Calculated properties

Formula & Symmetry & System & Theory & Remark & Result & experimental value \\
\hline
Ti$_3$WSi$_8$ & C2 & In substituting for Si (next to 2 Si and 4 Ti), 1-in-24 replacement & DFT-PBEsol & - & density of states within about 0.4 eV of the Fermi level 0.394 states/eV per atom & - \\
GeSiO4 & Cmmm & (010) surface, 6.1 Å film & DFT-PBE & - & electron affinity 5.91 eV & - \\
(11$\bar{2}$0) Cd$_2$ZnTe$_3$ surface & P3m1 & film thickness 9.0 Å & DFT-PBEsol & - & mean distance to the nearest neighbour 2.677 Å; distance between the film's outermost nuclei 7.424 Å; shortest distance between two atoms 2.578 Å & - \\
(11$\bar{2}$0) GaAlN$_2$ surface & P3m1 & film thickness 4.8 Å & DFT (LDA) & doubtful: it includes the strain energy of another functional's geometry & surface energy 2.32 J/m2 & - \\
rhombohedral antimony(III) telluride & - & 2D slab, 3L & PBE+D3(BJ) & - & cleavage energy 0.48 J/m2 & - \\
(11$\bar{2}$0) alpha-tantalum hemicarbide surface & - & film thickness 7.7 Å & DFT (LDA) & - & computed band gap 0.00 eV & bulk Ta2C (P-3m1): band gap = 0 eV (a metal, no gap) \\
VNbO$_4$ & I4$_1$md & neutral Nb vacancy defect, simulation box of 36 atoms & DFT-PBEsol & - & density of states within about 0.4 eV of the Fermi level 0.316 states/eV per atom; spin polarisation near the Fermi level 74.34 %; net spin moment of the cell 7 μB; largest spin moment on one atom 1.237 μB & - \\
PbSnO2 & P4mm & sheet, 3 layers & DFT (r2SCAN) & doubtful & ionization potential 1.66 eV & - \\